Simulation summary

Al6P2AsSb3 (space group P3m1), neutral phosphorus-on-arsenic antisite defect (PAs), vs. pure elements, 48 atoms/cell by MACE-MPA-0 (machine-learned potential) → energy of formation -0.2 eV
Y4Rh2Au (space group R-3m), (10-11) surface, 4.1 Å film by HSE06 hybrid DFT (remark: doubtful) → electronic density of states near the Fermi level (within about 0.2 eV) 0.812 states/eV per atom